Formula, Space group, Theory, Average distance from the Mg site to its 6 nearest neighbors [angstrom]
PbMgSSe, C2/m, DFT-r2SCAN, 2.724
Mg7S2Se2Te3, C2/m, DFT-r2SCAN, 2.811
BaSrMgTeO6, Cm, DFT-PBEsol, 2.080
Pb2MgSnSe4, P2/m, DFT-r2SCAN, 2.853
Mg6S5Se, C2/m, DFT-PBEsol, 2.614
Li2MgThTe4, P2/m, DFT-r2SCAN, 3.033
SrMgTi2SnO8, Cm, DFT-HSE06, 2.245
Mg4SSe2Te, C2/m, DFT-r2SCAN, 2.773